Simulation summary

We ran HSE06 on aluminum-site silicon (Si_{Al}) in aluminum arsenide (defect charge of +1) and found that its d(Si–As) for the 4 closest As atoms is 2.39 Å and its harmonic silicon–arsenic stretch constant for the 4 closest arsenic atoms is 6.6 eV/Å².